First-principles data

SrLaGa4 in I-4m2, constrained to the SrLaSi4 lattice by HISS => average DOS within approximately ±0.2 eV of the Fermi level 0.546 states/eV per atom
Ir5Pt in Cmmm by HSE06 => average DOS within approximately ±0.2 eV of the Fermi level 0.811 states/eV per atom
ScZnGa5 in P4/mmm by HISS => average DOS within approximately ±0.2 eV of the Fermi level 0.269 states/eV per atom
ZrNi2P2 in I4/mmm by r2SCAN => average DOS within approximately ±0.2 eV of the Fermi level 0.338 states/eV per atom
TiHf2B6 in P6/mmm, on the lattice of ScHf2B6 by PBEsol => average DOS within approximately ±0.2 eV of the Fermi level 0.121 states/eV per atom
Sc2SbTe in P-6m2, constrained to the Sc2SbSe lattice by PBEsol => average DOS within approximately ±0.2 eV of the Fermi level 0.512 states/eV per atom, mean Fermi velocity ⟨vF⟩ 4.431 10⁵ m/s, isotropically averaged Drude plasma energy 3.588 eV, ħω_p,ab 3.545 eV, c-axis unscreened plasma energy 3.673 eV, product of resistivity and electron mean free path, averaged over directions 18.94 10⁻¹⁶ Ω m²
Ta2Nb2CN in P3m1, (11-20) plane strained biaxially by +1% by AM05 => average DOS within approximately ±0.2 eV of the Fermi level 0.380 states/eV per atom, energy difference ΔE with respect to the unstrained lattice 4.098 meV per atom, mean biaxial stress (tension positive) 4.972 GPa
Ca2PdNiZn in Imm2, (001) plane strained biaxially by +3% by HSE06 => average DOS within approximately ±0.2 eV of the Fermi level 0.364 states/eV per atom, energy difference ΔE with respect to the unstrained lattice 10.30 meV per atom, mean biaxial stress (tension positive) 2.575 GPa
Nb2GaC in R3m by PBEsol => average DOS within approximately ±0.2 eV of the Fermi level 0.389 states/eV per atom, mean Fermi velocity ⟨vF⟩ 4.774 10⁵ m/s
W4Ag in I4/m by WC (remark: doubtful: the average over energy may be far from the value at the Fermi level itself, and can even change the other way) => average DOS within approximately ±0.2 eV of the Fermi level 0.772 states/eV per atom
SrCa2Au3 in P4/mmm by HSE06 => average DOS within approximately ±0.2 eV of the Fermi level 0.645 states/eV per atom
A15 Cr3Pt, at 1.5 GPa by MS-B86bl => average DOS within approximately ±0.2 eV of the Fermi level 1.437 states/eV per atom